Calculated properties

According to rVV10, monoclinic Hf₂ZrSnS₈ (hafnium zirconium tin sulfide) [C2/m] has a compression modulus of 37 GPa.
According to r2SCAN+D3(BJ), Li substituting for Zn (site 1 of 5) in MgZn5SSe5 [Cm] (1 in 15) (remark: doubtful: it includes the strain energy of another functional's geometry) has a substitution energy E_sub of 0.3 eV.
According to r2SCAN+SOC, neutral Va_Ti (next to 10 Si) in monoclinic Ti₃VGeSi₇ [P2] (calculated in a cell of 36 atoms) has an electronic DOS in a window of about ±0.4 eV centered on the Fermi energy of 0.391 states/eV per atom.
At the DFT-PBEsol level, Cl_Se (site 2 of 2) in orthorhombic Ba₅SSe₄ [Immm] (1 of 20 replaced) shows a computed max. energy gap near E_F of 1.881 eV and a computed occupied-unoccupied gap of 0.000 eV.
At the DFT-PBEsol level, a thin film exposing the (100) face of CaFe₂SiP (ca. 8 Å thick) shows an E_vac − E_F of 3.9 eV.
At the DFT-PBEsol level, trigonal Rh-Ni-Zn compound Rh₂NiZn₃ [P-3m1] shows an electronic DOS in a window of about ±0.4 eV centered on the Fermi energy of 0.567 states/eV per atom.
At the r2SCAN-L level, a freestanding sheet of rhombohedral Sc₂PTe₂ [R-3m] (2 layers thick) shows an E_vac − E_F of 5.6 eV.
At the DFT-HSE06 level, BaPtZn [P63/mmc] shows a compression modulus of 53 GPa.
At the DFT-r2SCAN level, Se_Te (site 2 of 2) in orthorhombic CaAl₂Te₄ (calcium aluminum telluride) [Cccm] (1 of 16 replaced) shows a substitution energy E_sub of -0.7 eV.
According to DFT-r2SCAN, the (010) surface of CeCoC2 [Cc] (10.4 Å film) has an electronic DOS in a window of about ±0.2 eV centered on the Fermi energy of 1.329 states/eV per atom.
According to DFT-r2SCAN, S substituting for P (next to 1 Al and 3 Ga) in GaAlP2 [P3m1] (1 in 18) has a cell parameter a of 3.860 Å, a lattice parameter c of 6.331 Å, an average distance from the impurity site to the 4 nearest atoms of 2.443 Å and a per-atom volume change ΔV/V_0 of 0.190 %.
At the DFT-PBEsol level, trigonal Y-Ga-Al compound YGa₃Al₂ (10-10) [P-3m1] (7.8 Å thick film) shows an electronic DOS in a window of about ±0.2 eV centered on the Fermi energy of 0.389 states/eV per atom.